Computed values

Calculations on a neutral Ca vacancy in CaZn4Si3 in P4/mmm (32-atom cell, from the pure elements) with r2SCAN yield an E_form of 2.49 eV.
Calculations on a neutral vacant Cr site in InCrHf₂ in No. 123 (32-atom cell, from the pure elements) with HSE06 (remark: doubtful: it includes the strain energy of another functional's geometry) yield an E_form of 0.35 eV.